Calculated properties

| Compound | Symmetry | System | Functional | Remark | Result |
|---|---|---|---|---|---|
| Y2RhB10 | Pbam | (100) surface, ending in B over Rh and, on the other side, ending in B over B and Y | r2SCAN | - | γ_avg 2.63 J/m²; azimuthally averaged mean surface stress (tensile > 0) 0.7 N/m |
| α-chromium(III) oxide (101̄1) | - | terminated by O over Cr, O and Cr | r2SCAN+U | - | sphere-integrated magnetic moment of the topmost chromium atoms 2.17 μ_B |
| ordered Cd₀.₂Zn₀.₈Se₀.₈S₀.₂ | Imm2 | substitutional Co on the Zn site (Co_Zn), Wyck. 4d, x/a = 0, y/b = 0.4, z/c = 0.02 | r2SCAN with HSE06 band edges | - | trap level Et − Ev (+/0) 0.02 eV; trap depth Ec − Et (+/0) 2.28 eV |
| RbNbO3 | P-1 | (01-1) surface, ending in half a plane of Rb over O | r2SCAN | - | surface energy γ 0.32 J/m² |
| LaFe2Si2 | I4/mmm | (101) surface, ending in Si over Fe | r2SCAN | - | surface energy γ 1.62 J/m² |
| Ga₂₇As₂₆N | P1 | As on the N site (As_N), Δμ at the growth limit of lowest defect ΔHf | r2SCAN with HSE06 band edges | Its formation energy is below zero at every Fermi level, so either the crystal takes up this defect in bulk, or a competing phase that would limit it isn't listed | defect formation energy with EF halfway between the VBM and CBM -1.28 eV |
| Ba₂SrZn₂Ge₂ (0001) | R3̄m | terminated by Ba over ZnGe | r2SCAN+rVV10 | - | E_vac − EF 3.05 eV |
| Y₂B₃C₂ | Cmmm | neutral C monovacancy (V_C), in the carbon-rich limit | r2SCAN | - | defect formation energy (no ionic relaxation) 2.46 eV |
| 2H-MoS2 | P63/mmc | La on Mo's site | r2SCAN+rVV10 with HSE06 band edges | further charges may be stable | trap level Et − Ev (0/−) 0.40 eV; trap depth Ec − Et (0/−) 1.08 eV; trap level Et − Ev (−/2−) 0.70 eV; trap depth Ec − Et (−/2−) 0.77 eV |
| AgAuP₃ (010) | C2/m | terminated by half a plane of Ag over 2 P, from the bulk band edges | r2SCAN | - | electron affinity χ 3.29 eV |
| β-silicon nitride | P6₃/m | C interstitial migration, doubly negative | HSE06 | - | migration barrier along [0 0 1] 1.87 eV |
| Ag2InGaTe4 | I-4 | N on Te's site, in the growth that favours it most | r2SCAN+rVV10 with HSE06 band edges | - | formation energy at the VBM for charge state 0 3.28 eV; formation energy at the VBM for charge state -1 3.32 eV |
| RhP3 | Im-3 | (100) surface, ending in P over P and Rh | r2SCAN | - | E_vac − EF 5.51 eV |
| copper diphosphide (CuP₂) | P2₁/c | (001) face, terminated by CuP over P | r2SCAN | - | out-of-plane displacement of outer copper atoms (positive away from the slab centre) -0.54 angstrom; out-of-plane displacement of outer phosphorus atoms (positive away from the slab centre) 0.11 angstrom |
| BaAl₂(P₂O₇)₂ | P1̄ | substitutional Ti on the Al site (Ti_Al) | r2SCAN with HSE06 band edges | - | full width at half maximum of the emission band at 300 K for hole capture at charge 0 0.82 eV |
| MnPtTeO₆ (0001) | P3̄1c | terminated by half a plane of Mn over 3 O | r2SCAN+U | - | out-of-plane displacement of outer manganese atoms (positive away from the slab centre) -0.86 angstrom |